First-principles data

When gaseous Mo(O)H2 (name: dihydridooxomolybdenum) is calculated with binary-encounter-Bethe (BEB) theory on G0W0 levels//ωB97X-D3(BJ) (remark: not checked against measurements), the electron-impact TICS at 10 eV is 0.0292 Å², the electron-impact TICS at 12 eV is 0.385 Å², the electron-impact TICS at 15 eV is 1.41 Å², the electron-impact TICS at 20 eV is 3.26 Å², the electron-impact TICS at 30 eV is 5.50 Å² and the electron-impact TICS at 50 eV is 7.16 Å².
We ran r2SCAN+rVV10//rev-vdW-DF2 on the NH₃ + F → NH₂ + HF reaction with all species adsorbed on Ir(100) (remark: the same calculation in rev-vdW-DF2 missed its lab check; a lower minimum lies just before the saddle) and found that its activation barrier with respect to the separately adsorbed reactants is 0.91 eV.
We ran r2SCAN molecular dynamics on the recoil ejection of O from the surface of Ru(0001), with a quarter layer of O in hcp hollows (2×2) (kick 50° from the outward normal at a random open azimuth to the O atom, which has 3 O-Ru bonds to the surface and is outermost, 1.01 nm² cell at 0 K) (remark: not checked against measurements) and found that its estimated asymptotic outward kinetic energy of O for an initial recoil energy of 13.49 eV is 0.28 eV.
We ran DD-r2SCAN on V_Cd in zinc blende cadmium telluride (net spin moment: 1 μB for charge -1, 0 μB for charge -2) (remark: one charge is never the lowest (negative U); from an extrapolated curve; such barriers missed their lab check, and real ones can be far lower) and found that its Marcus electron-capture barrier, q = -1 is 1.00 eV, its Eb,p (classical, CC diagram, q = -2 before capture) is 0.18 eV and its Marcus activation energy for hole capture by the defect in charge state -2 is 0.09 eV.
We ran G0W0@ωB97X-D3(BJ)//ωB97X-D3(BJ) on gaseous BiOF (name: fluorooxobismuth) (remark: not checked against measurements) and found that its EB of occupied level 2 (numbered from the HOMO, degenerate levels grouped) is 10.9 eV, its EB of occupied level 3 (numbered from the HOMO, degenerate levels grouped) is 11.3 eV, its EB of occupied level 4 (numbered from the HOMO, degenerate levels grouped) is 14.0 eV, its EB of occupied level 5 (numbered from the HOMO, degenerate levels grouped) is 14.2 eV, its EB of occupied level 6 (numbered from the HOMO, degenerate levels grouped) is 19.0 eV and its EB of occupied level 7 (numbered from the HOMO, degenerate levels grouped) is 27.6 eV.
When WOCl₃ adsorbed on the Si-terminated (112) surface of tetragonal WSi₂ precovered with Si at 14.5 nm⁻² (A = 1.24 nm²) is calculated with rev-vdW-DF2 (remark: the surface itself rearranges; the layer rearranges into a lower form than its reference; the search may have missed a lower arrangement of the layer), the Bader charge on the adsorbate (net) is -1.50 e, the work-function difference between the surface with and without the adsorbate is 0.22 eV and the maximum harmonic vibrational wavenumber of the adsorbate is 620 cm⁻¹.
When a recoiling Al atom in AlN [P63mc] (wurtzite structure, bonded to 4 N, 192-atom cell at 0 K, kicked along [-0.52 1 -0.48 0.13], 41° from pointing at a bonded neighbour, on a line that passes 0.4 Å from the Al atom 3.1 Å ahead) is calculated with r2SCAN molecular dynamics (remark: not checked against measurements), the total formation energy of the relaxed defects left by a recoil of 61.6 eV is 11.65 eV.
When vacancy-mediated migration of Cr in osmium [P6₃/mmc] (on the Os sublattice, in a pair with one Os vacancy) is calculated with RPBE on r2SCAN geometries (remark: not checked against measurements), the activation energy for migration within the (001) plane is 2.82 eV, the upper bound on the 3D migration barrier is 2.86 eV, the maximum saddle-point energy of the dopant-moving jumps, with the lowest dopant–vacancy pair as zero is 1.87 eV and the binding energy of the solute–vacancy pair (positive values mean binding) is -0.04 eV.
When an O atom (bonded to 2 Ga and 1 Zn; to 1 Ga and 3 Zn without the defect; 1.56 Å from the defect) at an O vacancy (charge +2; the missing O was bonded to 2 Ga and 1 Zn; nearest metals Ga at 1.6 Å, Ga at 2.0 Å, Zn at 2.0 Å, Zn at 3.0 Å and Zn at 3.4 Å) in amorphous gallium-zinc oxide (1:1 Ga:Zn) is calculated with HSE06 on r2SCAN geometries (remark: such values missed their lab check; a learned potential made the glass; includes a lasting rearrangement of the glass), the ¹⁷O quadrupolar coupling constant C_Q is 5.32 MHz.
When zinc blende ZnO with Li on 16.7% of the cation sites and Y on 16.7% of the cation sites (stress-free, one quasi-random Zn32Li8Y8O48 cell) is calculated with r2SCAN+rVV10, the average Bader charge of Zn is 1.26 e, the average Bader charge of Y is 2.14 e, the average Bader charge of Li is 0.89 e and the average Bader charge of O is -1.34 e.
We ran RPBE on r2SCAN geometries on vacancy-mediated migration of Zn in ditungsten carbide [P3̄1m] (on the W sublattice, in a pair with one W vacancy) (remark: not checked against measurements) and found that its binding energy of the solute–vacancy pair (positive values mean binding) is 0.16 eV.
When CHCC* dissociation into CH* + C2* on the nitrogen-terminated (101̄1) surface of ε-TaN is calculated with rev-vdW-DF2 (remark: this method missed its lab check), the energy barrier for the surface reaction from the adsorbed initial state is 1.21 eV.